Calculations on Y2H2ClI3 [P3m1] with optB88-vdW yield a directionally averaged hole effective mass (harmonic mean) of 1.169 m_e.